Simulation summary

| Crystal | System | Theory | Remark | Total energy with respect to the polar structure [meV per 4-atom cell] |
|---|---|---|---|---|
| single SnTe sheet adopting the SnS crystal structure | in a form with no polar shift, on the polar form's lattice | GGA-PBEsol | not checked against measurements; it has no polar well | 0.00 |
| single GeS sheet adopting the SnS crystal structure | at +2% strain along the armchair axis with the other axis held, in a form with no polar shift, on the polar form's lattice | DFT-LDA | not checked against measurements | 125.58 |
| single GeSe sheet adopting the SnS crystal structure | at +2% strain along the armchair axis with the other axis held, in a form with the polar displacement turned along the zigzag axis, on the polar form's lattice | DFT-LDA | not checked against measurements | 44.40 |
| single SnSe sheet adopting the SnS crystal structure | at +4% biaxial strain, in a form with no polar shift, on the polar form's lattice | GGA-PBEsol | not checked against measurements | 29.38 |
| SnS-type monolayer SnS | at -1% biaxial strain, in a form with no polar shift, on the polar form's lattice | GGA-PBEsol | not checked against measurements | 0.18 |